DD-PBE0 on HSE06 geometries predicts that an In monovacancy next to S at the P position in zinc-blende InP (No. 216) (charge 0, spin 1, about Cs symmetry, nucleus: P with 3 In at 2.52 to 2.53 Å, 3.99 Å from the atom with the most spin) (remark: the ground state is unsure; the isotropic part lacks core polarization) has a ³¹P Fermi contact hyperfine constant of 118 MHz and a b(³¹P) (A∥ = a + 2b) of 11.7 MHz. DD-PBE0 on HSE06 geometries predicts that Cd at the Ga position next to Cd at the Ga position in zinc-blende GaP (No. 216) (charge -1, spin 1/2, about C2v symmetry, nucleus: P with 3 Ga at 2.33 to 2.35 Å and 1 Cd at 2.53 Å, 3.92 Å from the atom with the most spin, mean of 2 alike) (remark: the isotropic part lacks core polarization) has a ³¹P Fermi contact hyperfine constant of 61.5 MHz and a b(³¹P) (A∥ = a + 2b) of 45.6 MHz.